Within PBE+D3(BJ), SeS2 in C2, No. 5 (under 1 GPa pressure) is found to have a maximum distance from Se to its first-shell neighbors of 2.428 Å and a volume strain εV of -6.138 %.
Within rev-vdW-DF2, α-GeSe in Pnma, No. 62 is found to have a maximum distance from Se to its first-shell neighbors of 2.611 Å.